DFT results

zinc-blende Si0.5Ge0.5
functional: WC
computed smallest direct gap: 1.547 eV